With DFT (r2SCAN), we obtain for tetragonal CoCu2O2Se2Sr2(001) surface (space group I4/mmm) (outermost layer half a layer of Cu, subsurface Se, from the bulk band edges) an ionization energy of 5.0 eV.
With DFT (r2SCAN), we obtain for the (01-12) facet of rhombohedral indium gallium oxide (InGaO3) (space group R-3) (outermost layer O, subsurface O and In, from the bulk band edges) an ionization energy of 6.8 eV.
Calculations on calcite-type AlBO3(10-14) surface (space group R-3c) (outermost layer O, subsurface AlBO, from the bulk band edges) with hybrid DFT (HSE06) yield an ionization energy of 9.2 eV.
With DFT (r2SCAN), we obtain for the (010) surface of Cu2V2O7 (space group P-1) (ending in O over O and Cu2O, from the bulk band edges) an ionization energy of 7.1 eV.
With DFT (r2SCAN), we obtain for the (10-14) facet of rhombohedral calcium indium hafnium oxide (CaIn2HfO6) (space group R3) (outermost layer O, subsurface O and O, from the bulk band edges) an ionization energy of 7.3 eV.
Calculations on the (011) facet of orthorhombic potassium terbium copper sulfide (KTb2CuS4) (space group Cmcm) (outermost layer S, subsurface K and Tb, from the bulk band edges) with hybrid DFT (HSE06) (remark: 4f levels left out) yield an ionization energy of 4.7 eV.
With DFT (r2SCAN), we obtain for NaCl-type NNd(210) surface (outermost layer half a layer of NNd, subsurface NNd, from the bulk band edges) (remark: 4f levels left out) an ionization energy of 3.0 eV.
With hybrid DFT (HSE06), we obtain for the (010) facet of orthorhombic barium niobium oxide (BaNb2O6) (space group Pmma) (outermost layer half a layer of BaO2, subsurface Nb2O4, from the bulk band edges) an ionization energy of 6.4 eV.